Compound	Symmetry	System	Method	Remark	Result
orthorhombic ordered W0.5Mo0.5O3	Amm2, No. 38	self-localized electron	DFT-r2SCAN	no self-trapped carrier was found	self-trapping energy 0.00 eV
Mg4P6N12S	I-43m	N and S on each other's sites, charge: 0	DFT-r2SCAN	-	formation energy of a close antisite pair 5.15 eV
BiZn2SbO6	R3	(11-20) surface, ending in 2 O over O and BiZn2Sb, from the bulk band edges	DFT-r2SCAN	-	ionization energy 6.8 eV
monoclinic CoSF(001) surface	P2/m, No. 10	half a plane of F termination above half a plane of Co, half a plane of F and S	DFT-r2SCAN	-	E − E_VBM of occupied surface states 0.17 eV; mean tensile surface stress (τ_11 + τ_22)/2 1.0 N/m
h-BN	P63/mmc, No. 194	carbon–hydrogen defect pair (C_B–H_i)	DFT-HSE06	-	metastable (+/2+) level relative to the valence band maximum 2.31 eV; metastable (+/2+) level's depth below the conduction band minimum 3.24 eV; metastable (0/+) level relative to the valence band maximum 0.35 eV; metastable (0/+) level's depth below the conduction band minimum 5.21 eV
L12 TiAl3(110) surface	Pm-3m, No. 221	half a plane of TiAl termination above 2 Al	DFT-r2SCAN	-	work function φ 4.2 eV
LiMg2Tl	Fm-3m	(110) surface, ending in LiMg2Tl over LiMg2Tl	DFT-r2SCAN	-	mean tensile surface stress (τ_11 + τ_22)/2 1.3 N/m
orthorhombic KBaFeO3(001) surface	Cmce, No. 64	O termination above Ba, from the bulk band edges	DFT-HSE06	-	E_vac − E_CBM 0.6 eV
hexagonal ScTe(10-10) surface	P63/mmc, No. 194	Te (out of Sc2Te) termination above 2 Sc (out of Sc2Te) and 2 Te	DFT-r2SCAN	-	surface relaxation Δz of the outer Te atoms (relative to the slab center, outward positive) -0.12 Å
zinc-blende ZnSe	F-43m, No. 216	diffusion of interstitial sodium, 1+ charge state	DFT-r2SCAN	-	migration energy (E_m) for three-dimensional transport 0.94 eV
hexagonal HgP2(0001) surface	P63/mmc, No. 194	Hg termination above P, from the bulk band edges	r²SCAN+rVV10	-	E_vac − E_CBM 4.4 eV
tetragonal ZnGa2GeN4	I-42m, No. 121	gallium on the germanium site	r²SCAN with HSE06 band edges	further charges may be stable	unpaired electron number in the q = 0 state 1; unpaired electron number in the q = -1 state 0.00
ZnAlSbTe	R3m	Si on Al's site	r²SCAN+rVV10 with HSE06 band edges	-	zero-phonon line energy E_ZPL for capture of a hole by the defect with charge 0 1.57 eV; relaxation energy for hole capture in charge state 0 0.21 eV; average vibrational quantum for hole capture by a center of charge 0 18 meV; lower bound on the HR factor for hole capture at charge 0 11.5; classical hole capture barrier (q = 0) 2.20 eV; emission peak energy for radiative hole capture in charge state 0 1.36 eV
monoclinic Sr2Co2O5(010) surface	Cc, No. 9	2 O termination above O	DFT-r2SCAN	-	surface relaxation Δz of the outer O atoms (relative to the slab center, outward positive) -0.19 Å
orthorhombic YPdSn(100) surface	Pnma, No. 62	Y termination above PdSn	DFT-r2SCAN	-	work function φ 2.7 eV
orthorhombic ordered In0.5Ga0.5N	Pmc21, No. 26	gallium self-interstitial, in equilibrium with the host's decomposition products	r²SCAN with HSE06 band edges	further charges may be stable	formation energy ΔE_f with the Fermi level at the center of the bandgap 3.57 eV
ZnTe	F-43m	interstitial Fe	r²SCAN+rVV10 with HSE06 band edges	-	unpaired electron number in the q = +2 state 4; unpaired electron number in the q = +1 state 3; unpaired electron number in the q = 0 state 2; unpaired electron number in the q = -1 state 3
Pb0.25Cd0.75S	P63mc, No. 186	disordered solid solution	r²SCAN+rVV10	The cell didn't keep the structure that is given, since its atoms moved up to 1.5 Å from their sites, so its values are those of a distorted form	mean bond length d_av(Cd–S) 2.54 Å; mean bond length d_av(Pb–S) 2.85 Å
cubic HfW2O8	-	oxygen-site chlorine, on the 4a site, fractional coordinates 0.48, 0.48, 0.48	r²SCAN with HSE06 band edges	further charges may be stable	(0/+) level relative to the valence band maximum 3.87 eV; (0/+) level's depth below the conduction band minimum 1.57 eV
wurtzite GaN	-	diffusion of interstitial cobalt, 1+ charge state, unpaired electrons: 2	DFT-r2SCAN	this method missed its lab check	ΔE_m for migration in the (0 0 1) plane 1.07 eV
Ruddlesden–Popper NaNdTiO4	P4/nmm, No. 129	titanium-site niobium	r²SCAN with HSE06 band edges	The perfect crystal gains by a distortion that a defect or a carrier set off in another calculation, so it is probably unstable at 0 K, and these numbers are for the undistorted form	unpaired electron number in the q = +1 state 0.00; unpaired electron number in the q = 0 state 1
cubic LaPdBi	F-43m, No. 216	lanthanum vacancy	r²SCAN+rVV10 with HSE06 band edges	-	(−/0) level relative to the valence band maximum 0.01 eV; (−/0) level's depth below the conduction band minimum 0.47 eV; (2−/−) level relative to the valence band maximum 0.04 eV; (2−/−) level's depth below the conduction band minimum 0.44 eV; (3−/2−) level relative to the valence band maximum 0.08 eV; (3−/2−) level's depth below the conduction band minimum 0.40 eV
orthorhombic Sc3RuSi3	Pnma, No. 62	neutral ruthenium vacancy, Ru-rich limit	DFT-r2SCAN	-	formation energy 3.0 eV
monoclinic Cu2CdGeSe2S2	C2, No. 5	copper vacancy	DFT-HSE06	-	(−/0) level relative to the valence band maximum 0.05 eV; (−/0) level's depth below the conduction band minimum 1.15 eV